{"formula": "vitreous La2Si2O7", "case": "reaction Si-O + HCl → Si-Cl + H-O of one molecule with one Si-O bond, at one 1.66 Å bond picked as typical, with the attacked Si bonded to 4 O, and the leaving O to 2 Si at an angle of 118° to the bond", "xc": "rev-vdW-DF2 on r2SCAN+rVV10 geometries", "remark": "the same calculation in r2SCAN+rVV10 missed its lab check on reaction energies; a learned potential made the glass; other bonds change too; the search is unsure in glasses with a metal; the molecule splits at another bond first", "reaction energy (from the free gas and the empty glass, negative if favourable) [eV]": 1.40}
{"formula": "surface reaction TiI4* + H* ⟶ TiI3* + HI* on the Si/Ti-terminated Ti5Si3(0001) slab", "xc": "RPBE//rev-vdW-DF2", "remark": "this method puts whole depositions too far uphill; the program warned about an electronic state", "reaction energy (each species adsorbed separately) [eV]": 0.96}